{"compound": "surface site with coordination number 5 on α-AlF3(01-12)", "system": "ligand transfer F* + BCl3 → Cl* + BFCl2, which hands Cl to a top Al atom (originally bonded to 5 F; already with 1 Cl in place of as many F), A = 1.92 nm² per surface cell", "method": "rev-vdW-DF2//r2SCAN+rVV10", "remark": "not checked against measurements; other bonds change too; the ligand ends on another atom", "reaction energy (from the separated reactants to the separated products) [eV]": -0.21}
{"compound": "indium arsenide (InAs)", "space_group": "F-43m", "system": "under uniaxial compression along [111], all other stress components relaxed", "method": "RPBE", "remark": "not checked against measurements; in r2SCAN an instability sets in before the peak", "ideal compressive strength (first peak of the true stress) [GPa]": 11.8, "engineering compressive strain at the peak stress [%]": 22}
{"compound": "a-Al2O3 with OH (reconstructed) + 7.2 HF nm⁻²", "system": "recoil ejection of AlF2 from the surface, collective outward surface-normal kick of AlF2, 1 Al-O and 2 Al-F substrate bonds, Al 1.99 Å below the highest atom, 1.11 nm² cell, 0 K", "method": "DFT (r2SCAN)", "remark": "a learned potential made the glass", "length of its Al-O bond to the surface (before the kick) [Å]": 1.79, "mean length of its Al-F bonds to the surface (before the kick) [Å]": 1.84, "mean Al-F bond length within the group (before the kick) [Å]": 1.71, "total Bader charge of the group (before the kick) [e]": 0.82, "Bader charge of the kicked Al (before the kick) [e]": 2.52, "mean Bader charge of the F bonded to it (before the kick) [e]": -0.88}
{"compound": "cluster of 5 Re atoms on the bare monoclinic HfO2(-111) surface", "system": "most favorable adsorption geometry found, cluster unreacted with the surface", "method": "DFT (PBEsol)", "remark": "the same calculation in r2SCAN+rVV10 missed its lab check; rests on an intact structure that is metastable against reacting with the surface", "binding energy per atom against isolated adatoms (positive if bound) [eV]": 3.21, "energy to detach one atom as an isolated adatom [eV]": 4.70, "energy to split into adsorbed clusters of 3 and 2 atoms [eV]": 5.68}